DFT results

Ga7AlAs8 (space group F-43m), interstitial B, an ordered alloy by DD-RSH-CAM (remark: a lower state may be missing; a charge may not be stable; this method missed its lab check on levels) -> ZPL (h⁺ capture at q = 0) 1.18 eV, reorganisation energy λ for hole capture by a centre of charge 0 0.72 eV
Al7GaN8 (space group Cm, No. 8), calcium dopant on an aluminum site, chemically ordered alloy, 2a site, 4 N neighbors, mean bond length 1.90 Å by DD-RSH-CAM (remark: a lower state may be missing; this method missed its lab check on levels) -> zero-phonon line for electron capture in charge state 0 4.39 eV, Franck–Condon shift for electron capture at charge 0 0.84 eV, average phonon energy for electron capture in charge state 0 75 meV, lower bound on the electron–phonon coupling strength (Huang–Rhys S) for electron capture at defect charge 0 11.2, classical energy barrier to non-radiative electron capture by the defect in charge state 0 3.78 eV, luminescence peak if a centre of charge 0 captures an electron radiatively 3.55 eV
Al2SbAs (space group P-4m2, No. 115), hydrogen dopant on an antimony site, chemically ordered alloy by r2SCAN+rVV10 with HSE06 band edges -> zero-phonon line for electron capture in charge state +2 0.96 eV, Franck–Condon shift for electron capture at charge +2 0.52 eV, average phonon energy for electron capture in charge state +2 19 meV, lower bound on the electron–phonon coupling strength (Huang–Rhys S) for electron capture at defect charge +2 27.0, classical energy barrier to non-radiative electron capture by the defect in charge state +2 0.09 eV, PL FWHM (300 K, electron capture, initial charge +2) 0.39 eV
Al3InP4 (space group P-43m, No. 215), cadmium dopant on an aluminum site, chemically ordered alloy by HSE06 (remark: a charge may not be stable; not checked against measurements) -> zero-phonon line for electron capture in charge state 0 2.09 eV, Franck–Condon shift for electron capture at charge 0 0.17 eV, average phonon energy for electron capture in charge state 0 34 meV, lower bound on the electron–phonon coupling strength (Huang–Rhys S) for electron capture at defect charge 0 4.9, classical energy barrier to non-radiative electron capture by the defect in charge state 0 5.51 eV, luminescence peak if a centre of charge 0 captures an electron radiatively 1.92 eV
Mg3CdTe4 (space group P-43m), Nb on Mg's site, an ordered alloy by HSE06 -> ZPL (h⁺ capture at q = 0) 1.87 eV, reorganisation energy λ for hole capture by a centre of charge 0 0.29 eV, avg. phonon energy (h⁺ capture at q = 0) 21 meV, lower bound on the Huang–Rhys factor S for hole capture in charge state 0 13.8, classical barrier ΔE_b for non-radiative hole capture in the 0 charge state 2.20 eV, peak photon energy emitted if hole capture by the 0 charge state is radiative 1.59 eV
ordered inverse spinel SnZn2O4 (space group P4_122, No. 91), palladium dopant on a tin site by HSE06 -> ZPL (h⁺ capture at q = -1) 2.94 eV, reorganisation energy λ for hole capture by a centre of charge -1 1.22 eV, avg. phonon energy (h⁺ capture at q = -1) 53 meV, lower bound on the Huang–Rhys factor S for hole capture in charge state -1 23.0, classical barrier ΔE_b for non-radiative hole capture in the -1 charge state 0.60 eV, peak photon energy emitted if hole capture by the -1 charge state is radiative 1.71 eV
CuAu-ordered AlGaAs2, palladium dopant on a gallium site, chemically ordered alloy by r2SCAN with HSE06 band edges -> zero-phonon line for electron capture in charge state 0 1.08 eV, Franck–Condon shift for electron capture at charge 0 0.12 eV, average phonon energy for electron capture in charge state 0 31 meV, lower bound on the electron–phonon coupling strength (Huang–Rhys S) for electron capture at defect charge 0 3.7, classical energy barrier to non-radiative electron capture by the defect in charge state 0 2.02 eV, PL FWHM (300 K, electron capture, initial charge 0) 0.19 eV
hafnon (HfSiO4), cobalt in an interstitial position by r2SCAN with HSE06 band edges (remark: a lower state may be missing) -> zero-phonon line for electron capture in charge state +2 4.41 eV, Franck–Condon shift for electron capture at charge +2 1.08 eV, average phonon energy for electron capture in charge state +2 69 meV, lower bound on the electron–phonon coupling strength (Huang–Rhys S) for electron capture at defect charge +2 15.5, classical energy barrier to non-radiative electron capture by the defect in charge state +2 2.57 eV, PL FWHM (300 K, electron capture, initial charge +2) 0.69 eV
orthorhombic ZrPbO3, cobalt dopant on a lead site, at the 4g position with 4 O nearest neighbors at 2.50 Å on average by r2SCAN with HSE06 band edges (remark: this method missed its lab check on levels) -> zero-phonon line for electron capture in charge state +1 2.26 eV, Franck–Condon shift for electron capture at charge +1 0.89 eV, average phonon energy for electron capture in charge state +1 59 meV, lower bound on the electron–phonon coupling strength (Huang–Rhys S) for electron capture at defect charge +1 15.1, classical energy barrier to non-radiative electron capture by the defect in charge state +1 0.53 eV, PL FWHM (300 K, electron capture, initial charge +1) 0.60 eV
Al8SbAs7 (space group F-43m, No. 216), tantalum dopant on an aluminum site, ordered alloy, 16e Wyckoff site, 4-fold As coordination, average bond length 2.48 Å by DD-RSH-CAM -> zero-phonon line for electron capture in charge state +1 1.08 eV, Franck–Condon shift for electron capture at charge +1 0.12 eV, average phonon energy for electron capture in charge state +1 38 meV, lower bound on the electron–phonon coupling strength (Huang–Rhys S) for electron capture at defect charge +1 3.3, classical energy barrier to non-radiative electron capture by the defect in charge state +1 1.86 eV, luminescence peak if a centre of charge +1 captures an electron radiatively 0.96 eV
AlGa3P4 (space group P-43m, No. 215), bismuth dopant on a gallium site, chemically ordered alloy by r2SCAN with HSE06 band edges -> zero-phonon line for electron capture in charge state +1 1.21 eV, Franck–Condon shift for electron capture at charge +1 0.17 eV, average phonon energy for electron capture in charge state +1 41 meV, lower bound on the electron–phonon coupling strength (Huang–Rhys S) for electron capture at defect charge +1 4.2, classical energy barrier to non-radiative electron capture by the defect in charge state +1 1.56 eV, PL FWHM (300 K, electron capture, initial charge +1) 0.24 eV
Al2MgO4 spinel, titanium dopant on an aluminum site by DD-RSH-CAM (remark: this method missed its lab check on levels) -> ZPL (h⁺ capture at q = 0) 4.98 eV, reorganisation energy λ for hole capture by a centre of charge 0 1.33 eV, avg. phonon energy (h⁺ capture at q = 0) 83 meV, lower bound on the Huang–Rhys factor S for hole capture in charge state 0 16.0, classical barrier ΔE_b for non-radiative hole capture in the 0 charge state 2.52 eV, peak photon energy emitted if hole capture by the 0 charge state is radiative 3.65 eV